We ran r²SCAN+rVV10 on F-covered TiN(100) at a coverage of 22.4 F atoms/nm², starting from the clean surface (periodic surface cell, 0.71 nm² in area) (remark: a rebuilt layer, which a real surface needn't reach; the slab may be too thin) and found that its broken back-bond count per simulation cell is 16. When initially clean Si(100)-p(2×2) with buckled dimers after adsorption of 6.8 Br atoms per nm² (periodic surface cell, 1.18 nm² in area) is calculated with r²SCAN+rVV10, the broken back-bond count per simulation cell is 0.0. When α-quartz SiO2(0001) with 9.7 geminal silanols per nm², after adsorbing 1.4 HCl per nm² (1.44 nm² cell) is calculated with r²SCAN+rVV10, the broken back-bond count per simulation cell is 0.0. When initially bare Al(110), after adsorbing 6.7 Br per nm² (0.90 nm² cell) is calculated with r²SCAN+rVV10, the broken back-bond count per simulation cell is 0.0. When initially bare anatase TiO2(101), after replacing 3.4 O per nm² by 2 Br each (1.16 nm² cell) is calculated with r²SCAN+rVV10, the broken back-bond count per simulation cell is 0.0. We ran r²SCAN+rVV10 on HBr-adsorbed a-InGaZnO4 (1.7 HBr/nm², initially bare surface) (periodic surface cell, 1.16 nm² in area) (remark: a rebuilt layer, which a real surface needn't reach; one patch of a glass that a learned potential made) and found that its broken back-bond count per simulation cell is 1. We ran r²SCAN+rVV10 on Si0.5Ge0.5(100), with OH on each dimer's Si and H on its Ge, on alternate sides of the row, after replacing 3.3 OH per nm² by F (1.23 nm² cell) (remark: one random arrangement of the alloy) and found that its broken back-bond count per simulation cell is 0.0. We ran r²SCAN+rVV10 on O/Ru(10-10) with 4.4 O atoms nm⁻² adsorbed on the originally clean surface (periodic surface cell, 0.92 nm² in area) (remark: r2SCAN+rVV10's magnetism here may be an artefact) and found that its broken back-bond count per simulation cell is 0.0. We ran r²SCAN+rVV10 on I-covered NiAl(110) at a coverage of 1.1 I atoms/nm², starting from the clean surface (periodic surface cell, 0.92 nm² in area) and found that its broken back-bond count per simulation cell is 0.0. When (10-10)-oriented β-Si3N4 with HCl adsorbed on its bare surface to an areal density of 0.8 nm⁻² (periodic surface cell, 1.32 nm² in area) is calculated with r²SCAN+rVV10 (remark: a rebuilt layer, which a real surface needn't reach), the broken back-bond count per simulation cell is 1. We ran r²SCAN+rVV10 on HF/Ge(100) at a coverage of 6.3 HF per nm², starting from the clean p(2×2) buckled-dimer surface (periodic surface cell, 1.28 nm² in area) (remark: a rebuilt layer, which a real surface needn't reach) and found that its broken back-bond count per simulation cell is 1. We ran r²SCAN+rVV10 on Br/Mo(110) with 10.7 Br atoms nm⁻² adsorbed on the originally clean surface (periodic surface cell, 0.84 nm² in area) and found that its broken back-bond count per simulation cell is 0.0.